Calculated properties

With r²SCAN, we obtain for a Ga atom (bonded to 4 O; 4.00 Å from the defect) at an O vacancy (charge +2; the missing O was bonded to 1 In, 1 Ga and 2 Zn; nearest metals Zn at 2.0 Å, Ga at 2.1 Å, Zn at 2.1 Å, In at 2.9 Å and Zn at 3.1 Å) in low-density amorphous InGaZnO$_{4}$ (4.75 g/cm³) (remark: such values missed their lab check; a learned potential made the glass) a quadrupole coupling C_Q of ⁷¹Ga of -14.4 MHz and a field-gradient asymmetry η of 0.43.